{"compound": "intermetallic Cu₅Al₆", "space_group": "Immm", "method": "r2SCAN", "calculated band gap [eV]": 0.00}
{"compound": "RbK₂Cu₂Cl₆ (rubidium potassium copper chloride)", "space_group": "C2/m", "method": "HSE06", "calculated band gap [eV]": 0.00}
{"compound": "intermetallic MnNi₄Cu", "space_group": "P2₁/m", "method": "r2SCAN", "calculated band gap [eV]": 0.00}
{"compound": "Zr₅Se₄ (zirconium selenide)", "space_group": "I4/m", "method": "HSE06", "calculated band gap [eV]": 0.00}
{"compound": "BaCuP (barium copper phosphide)", "space_group": "Cmcm", "method": "HSE06", "calculated band gap [eV]": 0.39}
{"compound": "Sr2PaS4", "space_group": "Pbam", "method": "HSE06", "calculated band gap [eV]": 2.17}
{"compound": "FeSc₂PuO₈ (iron scandium plutonium oxide)", "space_group": "Cmmm", "method": "HSE06", "calculated band gap [eV]": 2.52}
{"compound": "C19H16AuClN2", "space_group": "Cc", "method": "HSE06", "calculated band gap [eV]": 3.69}